First-principles data

MoFe3Co [P1] by r²SCAN (remark: doubtful) → total magnetic moment per atom 1.79 μB per atom
NiFe, (110)-oriented film, roughly 10 Å in thickness, corresponding to a {110} face of the cubic parent by GGA-PBEsol → total magnetic moment per atom 1.67 μB per atom
BaCuCoF6(100) surface [C2], film thickness 8.4 Å by HSE (remark: doubtful) → total magnetic moment per atom 0.30 μB per atom
Fe4Ni3 [R3m], (11-20) surface, 6.2 Å film by LDA → total magnetic moment per atom 1.87 μB per atom
PuIr2Si2(100) surface [P4/nmm], film thickness 4.1 Å by optB86b-vdW+SOC (remark: not the ground state) → total magnetic moment per atom 0.99 μB per atom
Rb2OsF6(110) surface [Fm-3m], film thickness 12.2 Å by GGA-PBEsol → total magnetic moment per atom 0.22 μB per atom
U2N3 [P-3m1], (0001) surface, 11.3 Å film by MS1 → total magnetic moment per atom 0.60 μB per atom
BaGd2PdO5(101) surface [P4/mbm], film thickness 8.7 Å by r²SCAN → total magnetic moment per atom 1.56 μB per atom
ordered CoSn0.5Ge0.5(001) surface [P21/c], film thickness 10.7 Å by HSE → total magnetic moment per atom 0.65 μB per atom
TiNbCo16 [C2/m] by r²SCAN (remark: doubtful) → total magnetic moment per atom 1.35 μB per atom
Ru2Co3Ni2 [Cm] by HSE → total magnetic moment per atom 1.52 μB per atom
Sr2FeO3Br [P4/nmm], isolated sheet, 2 monolayers by BEEF-vdW → total magnetic moment per atom 0.65 μB per atom
RhCo3(311) surface [Pm-3m], film thickness 6.5 Å by HSE → total magnetic moment per atom 1.79 μB per atom
AgMnO2 [C2/m] by vdW-DF-C09 (remark: not the ground state) → total magnetic moment per atom 0.99 μB per atom
La2Ce4CoSn2 [Amm2] by GGA-PBEsol (remark: doubtful) → total magnetic moment per atom 0.26 μB per atom
LiOsF6(10-10) surface [R-3], film thickness 4.6 Å by HISS → total magnetic moment per atom 0.38 μB per atom
delafossite PdCoO2(11-20) surface [R-3m], film thickness 7.0 Å by GGA-PBEsol → total magnetic moment per atom 0.18 μB per atom
CaMnSb2(101) surface [P4/nmm], film thickness 7.9 Å by GGA-PBEsol (remark: not the ground state) → total magnetic moment per atom 0.56 μB per atom
Ni [Fm-3m], (111) surface, 10.0 Å film by GGA-PBEsol → total magnetic moment per atom 0.64 μB per atom
Ba2RhNi [R3m] by HSE → total magnetic moment per atom 0.12 μB per atom
Ba2CrO3F(100) surface [P4/nmm], film thickness 9.8 Å by GGA-PBEsol → total magnetic moment per atom 0.43 μB per atom
LaIrSbO6 [P312] by HSE → total magnetic moment per atom 0.11 μB per atom
SrMnNiAs2(100) surface [I-4m2], film thickness 4.0 Å by GGA-PBEsol → total magnetic moment per atom 0.60 μB per atom
Ir2Co3Ag(11-20) surface [P3m1], film thickness 8.0 Å by r²SCAN → total magnetic moment per atom 1.19 μB per atom